GGA-PBEsol predicts that tetragonal AgAu₃Hf₂ (P4mm) has a crystal density of 16.27 g/cm^3, an average nearest-neighbour interatomic distance of 2.856 Å, an a-axis lattice constant of 3.522 Å, a lattice parameter c of 8.684 Å and a mean distance d_avg of the 10 nearest atoms from the Hf site of 2.887 Å.

r²SCAN gives FeIrSi2 (P4/mmm) a crystal density of 10.67 g/cm^3, an average nearest-neighbour interatomic distance of 2.498 Å, an a-axis lattice constant of 3.870 Å, a lattice parameter c of 3.161 Å and a mean distance d_avg of the 8 nearest atoms from the Ir site of 2.498 Å.

r²SCAN gives orthorhombic Al₄CoCuIr₂ (C222) a crystal density of 9.617 g/cm^3, an average nearest-neighbour interatomic distance of 2.541 Å, an a-axis lattice constant of 5.098 Å, a b of 8.069 Å, a lattice parameter c of 5.161 Å and a mean distance d_avg of the 8 nearest atoms from the Co site of 2.555 Å.

r²SCAN gives tetragonal BaPdSi₂Sn (I4mm) a crystal density of 6.174 g/cm^3, an average nearest-neighbour interatomic distance of 2.738 Å, an a-axis lattice constant of 4.618 Å, a lattice parameter c of 10.56 Å and a mean distance d_avg of the 5 nearest atoms from the Sn site of 2.792 Å.

r²SCAN predicts that monoclinic Ba₂In₂O₆Sr (C2/m) has a crystal density of 5.455 g/cm^3, an average nearest-neighbour interatomic distance of 2.143 Å, an a-axis lattice constant of 10.84 Å, a b of 6.455 Å, a lattice parameter c of 6.659 Å and a cell angle beta (conventional cell) of 115.9 deg.

r²SCAN gives monoclinic Be₂SSe₃Zn₂ (Cm) a crystal density of 4.552 g/cm^3, an average nearest-neighbour interatomic distance of 2.245 Å, an a-axis lattice constant of 12.53 Å, a b of 3.756 Å, a lattice parameter c of 6.571 Å and a cell angle beta (conventional cell) of 99.77 deg.

r²SCAN gives tetragonal Mg₄NiTl (I422) a crystal density of 4.958 g/cm^3, an average nearest-neighbour interatomic distance of 2.785 Å, an a-axis lattice constant of 6.789 Å, a lattice parameter c of 5.236 Å and a mean distance d_avg of the 10 nearest atoms from the Ni site of 2.818 Å.

r²SCAN predicts that monoclinic CCa₂Cl₂N₂ (C2/m) has a crystal density of 2.472 g/cm^3, an average nearest-neighbour interatomic distance of 2.047 Å, an a-axis lattice constant of 9.368 Å, a b of 3.989 Å, a lattice parameter c of 6.941 Å and a cell angle beta (conventional cell) of 98.25 deg.

HSE predicts that tetragonal BaS₃Sn₂ (I4/mmm) has a crystal density of 4.705 g/cm^3, an average nearest-neighbour interatomic distance of 2.833 Å, an a-axis lattice constant of 4.279 Å, a lattice parameter c of 18.15 Å and a mean distance d_avg of the 6 nearest atoms from the Ba site of 3.083 Å. In experiments on BaS3Sn2 (β, orthorhombic), the density is 4.819 g/cm³ (powder, experimental, below X-ray density).

r²SCAN predicts that tetragonal Pt₅TeY (P4/mmm) has a crystal density of 15.36 g/cm^3, an average nearest-neighbour interatomic distance of 2.765 Å, an a-axis lattice constant of 4.071 Å and an average first-shell bond length around the Pt site of 2.870 Å.

r²SCAN predicts that TiMn2Ga (Fm-3m) (-1.2% biaxial strain in the (001) plane) (remark: doubtful) has a crystal density of 6.700 g/cm^3, an average nearest-neighbour interatomic distance of 2.636 Å, a min. Ga–1NN distance of 2.636 Å, a maximum distance from Ga to its first-shell neighbors of 2.636 Å and a strain perpendicular to the (001) plane of 1.368 %.

r²SCAN predicts that Mo6SnGe (Pm-3) has a crystal density of 10.04 g/cm^3, an average nearest-neighbour interatomic distance of 2.536 Å, an a-axis lattice constant of 5.024 Å, an average bond length from Ge to its 12 closest atoms of 2.794 Å and an average bond length from Sn to its 12 closest atoms of 2.824 Å.

r2SCAN+rVV10 predicts that rhombohedral Ge₂S₂Sb₂Te₃ (R3m) has a crystal density of 5.658 g/cm^3, an average nearest-neighbour interatomic distance of 2.784 Å, an a-axis lattice constant of 4.058 Å, a lattice parameter c of 51.59 Å and an average first-shell bond length around the Sb site of 2.923 Å.

r2SCAN+D3(BJ) predicts that rhombohedral S₅SeSn₃ (R3) has a crystal density of 4.657 g/cm^3, an average nearest-neighbour interatomic distance of 2.581 Å, an a-axis lattice constant of 6.384 Å, a lattice parameter c of 18.05 Å and a mean distance d_avg of the 6 nearest atoms from the Sn site of 2.593 Å.

r²SCAN predicts that Cd4BiTeSBr (I-4m2) has a crystal density of 7.098 g/cm^3, an average nearest-neighbour interatomic distance of 2.853 Å, an a-axis lattice constant of 5.901 Å, a lattice parameter c of 12.07 Å and a mean distance d_avg of the 6 nearest atoms from the Cd site of 2.979 Å.

r²SCAN predicts that Zn2SbTe (P-6m2) has a crystal density of 6.836 g/cm^3, an average nearest-neighbour interatomic distance of 2.842 Å, an a-axis lattice constant of 3.898 Å, a lattice parameter c of 7.018 Å and a mean distance d_avg of the 8 nearest atoms from the Zn site of 3.017 Å.